Computed values

r2SCAN+rVV10 gives the reaction Si-H + HBr → Si-Br + H2 of one molecule with one Si-H bond in Si36N22C28H54 model of a-SiCN:H at 39 at% H (at one 1.5 Å bond picked for a low transition state, with the attacked Si bonded to 1 H, 2 N and 1 C, and the leaving H to 1 Si, before the molecule comes) (remark: the glass is a bond-switching model) a Bader charge of the attacked Si of 2.93 e and a Bader charge of the leaving H of -0.69 e.